Calculated properties

| Formula | Method | Valence band discontinuity ΔEv (positive if higher in the film) [eV] | Conduction band discontinuity ΔEc (positive if higher in the film) [eV] |
|---|---|---|---|
| film of Pm-3m Sr3BiN(110) on F-43m ZrCoBi(110) | r2SCAN+rVV10 with HSE06 band edges | 0.0245 | -0.546 |